Simulation summary

* hexagonal RhTh₂SiP (P6₃/mmc, #194), element: Rh: r2SCAN meta-GGA mean Rh 3d5/2 core-level shift due to screening 0.38 eV
* CaRh2P2 (I4/mmm), element: Rh: r2SCAN meta-GGA mean Rh 3d5/2 core-level shift due to screening 0.16 eV